Calculated properties

HfSc3Ni2 in Fmm2, #42
functional: r2SCAN meta-GGA
minimum optical phonon frequency ω_min at the Γ point (imaginary modes negative): 82.59 cm⁻¹

Ca3NF3 in P2_1/m, #11
functional: PET-MAD-S 1.6 (machine-learned potential)
minimum optical phonon frequency ω_min at the Γ point (imaginary modes negative): 80.12 cm⁻¹

TiTaNbAl in F-43m, #216, in the unit cell of TiTaMoAl
functional: GGA-PBEsol
minimum optical phonon frequency ω_min at the Γ point (imaginary modes negative): 150.5 cm⁻¹

GeSi5C5Sn in P3m1, #156
functional: GGA-PBEsol
minimum optical phonon frequency ω_min at the Γ point (imaginary modes negative): 64.54 cm⁻¹

Sn3SiO8 in Immm, #71
functional: PET-OMat-S (machine-learned potential)
minimum optical phonon frequency ω_min at the Γ point (imaginary modes negative): 101.4 cm⁻¹
mean κ_lat (T = 300 K): 11.97 W m⁻¹ K⁻¹
isotropic average of the lattice thermal conductivity tensor at 300 K in the absence of isotopic disorder: 12.24 W m⁻¹ K⁻¹

Cd4HgZnTe6 in P3m1, #156
functional: r2SCAN meta-GGA
minimum optical phonon frequency ω_min at the Γ point (imaginary modes negative): 16.95 cm⁻¹

Mg2PN3 in Cmc21
functional: GGA-PBEsol
minimum optical phonon frequency ω_min at the Γ point (imaginary modes negative): 231.6 cm⁻¹
mean κ_lat (T = 300 K): 26.12 W m⁻¹ K⁻¹
isotropic average of the lattice thermal conductivity tensor at 300 K in the absence of isotopic disorder: 26.78 W m⁻¹ K⁻¹

Ag4Au2TaNbS8 in P-4m2, #115
functional: SevenNet-0+D3(BJ) (machine-learned potential)
minimum optical phonon frequency ω_min at the Γ point (imaginary modes negative): -26.52 cm⁻¹